We ran r²SCAN0 on NaCaBe2F7 [P-1] and found that its calculated energy gap is 10.97 eV.

We ran r2SCAN meta-GGA on W3ReB2 [Fmm2] (no spin) and found that its calculated energy gap is 0.00 eV.

We ran r2SCAN meta-GGA on NaLu$_2$F$_7$ [C2] and found that its calculated energy gap is 7.50 eV.

When SrTa$_2$O$_3$(BO$_3$)$_2$ [R32] is calculated with DD-r²SCANH with spin-orbit coupling, the calculated energy gap is 6.67 eV.

When CsCuZnSe$_2$ [I$\bar{4}$m2] is calculated with HSE06 hybrid DFT, the calculated energy gap is 2.04 eV.

When Ba$_2$BiPaO$_6$ [Fm$\bar{3}$m] is calculated with HSE06 hybrid DFT, the calculated energy gap is 3.61 eV.

When beta-GaSe [P6$_3$/mmc] is calculated with DD-r²SCANH with spin-orbit coupling, the calculated energy gap is 2.01 eV. In the lab, GaSe (P63/mmc) shows a band gap of 2.09 eV (hexagonal).

We ran r2SCAN meta-GGA on Sc$_6$TeO$_{12}$ [R$\bar{3}$] and found that its calculated energy gap is 4.31 eV.